Computed values

| formula | symmetry | case | functional | remark | overall reaction energy per removed atom [eV] |
|---|---|---|---|---|---|
| bulk ZrF<sub>4</sub> crystal | C2/c | etch reaction ZrF4(s) + 3 CH3COOH(g) → ZrF(CH3COO)3(g) + 3 HF(g) | ωB97M-V//r²SCAN+rVV10 | only r2SCAN+rVV10 has a lab check's verdict | 2.79 |
| 6-coordinate surface site on α-AlF<sub>3</sub>(01-12) | - | reaction Al* + 3 F* + 3 Ga(NMe2)3(g) → Al vacancy + Al(NMe2)3(g) + 3 GaF(NMe2)2(g) at a top Al atom (originally bonded to 6 F), 1.92 nm² slab cell | HSE06-D3(BJ)//r²SCAN+rVV10 | r2SCAN+rVV10 missed its lab check on which materials etch | 6.23 |
| bulk AgCl crystal | Fm-3m | etch reaction AgCl(s) + C2H6(g) → Ag(C2H5)(g) + HCl(g) | rev-vdW-DF2//r²SCAN+rVV10 | only r2SCAN+rVV10 has a lab check's verdict | 3.34 |
| bulk InF<sub>3</sub> crystal | R-3c | etch reaction InF3(s) + 3 CH3SH(g) → In(SCH3)3(g) + 3 HF(g) | HSE06-D3(BJ)//r²SCAN+rVV10 | only r2SCAN+rVV10 has a lab check's verdict | 2.00 |
| CaF2(111) | - | reaction Ca* + 2 F* + 2 HI(g) → Ca vacancy + CaI2(g) + 2 HF(g) at a top Ca atom (originally bonded to 7 F), 1.52 nm² cell | RPBE//r²SCAN+rVV10 | r2SCAN+rVV10 missed its lab check on which materials etch | 4.30 |
| clean rutile SnO<sub>2</sub>(110) surface | - | reaction Sn* + 4 CH3SH(g) → Sn vacancy holding 4 H + Sn(SCH3)4(g) at a top Sn atom (originally bonded to 5 O), 1.29 nm² slab cell | HSE06-D3(BJ)//r²SCAN+rVV10 | r2SCAN+rVV10 missed its lab check on which materials etch; sensitive to the slab's thickness | -2.33 |
| fluorinated monoclinic ZrO<sub>2</sub>(-111) surface at a F coverage of 18.0 nm⁻² | - | reaction Zr* + 4 F* + C2H6(g) → Zr vacancy + ZrF3(C2H5)(g) + HF(g) at a top Zr atom (originally bonded to 6 F; already out on the surface, 6.4 Å from its lattice site), on a reconstructed surface, cell area 1.33 nm² | r²SCAN+rVV10 | this method missed its lab check on which materials etch; the surface has many rebuilt forms, and lower ones may exist; the surface is metastable, as it has a lower form | 4.97 |
| bulk CuCl crystal | F-43m | etch reaction CuCl(s) + CF3COOH(g) → Cu(CF3COO)(g) + HCl(g) | rev-vdW-DF2//r²SCAN+rVV10 | only r2SCAN+rVV10 has a lab check's verdict | 2.84 |
| fluorinated bixbyite In2O3(111), with 3.4 F per nm² | - | reaction In* + 3 F* + Hdmae(g) → In vacancy + InF2(dmae)(g) + HF(g) (dmae = 2-dimethylaminoethoxide) at a top In atom (originally bonded to 3 O and 3 F), 1.78 nm² cell | RPBE//r²SCAN+rVV10 | r2SCAN+rVV10 missed its lab check on which materials etch | 3.38 |
| non-crystalline HfOF<sub>2</sub> | - | reaction Hf* + 4 F* + SiH4(g) → Hf vacancy + HfHF3(g) + SiH3F(g) at a top Hf atom (originally bonded to 6 F), 1.39 nm² slab cell | r²SCAN+rVV10 | this method missed its lab check on which materials etch; one site of one small amorphous model | 3.95 |
| (-111) facet of HfF<sub>4</sub> | - | reaction Hf* + 4 F* + 2 Hacac(g) → Hf vacancy + HfF2(acac)2(g) + 2 HF(g) at a top Hf atom (originally bonded to 6 F), 1.78 nm² slab cell | ωB97M-V//r²SCAN+rVV10 | r2SCAN+rVV10 missed its lab check on which materials etch | 2.19 |
| β-PbF2(111) | - | reaction Pb* + 2 F* + 2 SiH4(g) → Pb vacancy + PbH2(g) + 2 SiH3F(g) at a top Pb atom (originally bonded to 7 F), 1.35 nm² cell | rev-vdW-DF2//r²SCAN+rVV10 | r2SCAN+rVV10 missed its lab check on which materials etch; may include a rearrangement of the surface; the vacancy's form may be peculiar to r2SCAN+rVV10 | 3.33 |